DFT results

* hydroxylated monoclinic HfO₂ (001) facet with 7.6 μ-OH groups per nm², surface Hf atom (bonded to 6 O, and to O of the adsorbate; 1.1 Å below the adsorbate-free surface's top heavy atom) beside the adsorbed product of the step O-HfCl3* + H2O → O-HfCl2(OH)* + HCl (earlier: HfCl4 binds at O-H and loses Cl as HCl), surface concentration Γ = 0.95 nm⁻²: r2SCAN+rVV10 (remark: the product may have lower forms) shortest Hf-O bond distance 2.06 Å, max. Hf-O bond distance 2.28 Å, bond length between surface Hf and adsorbate O 2.19 Å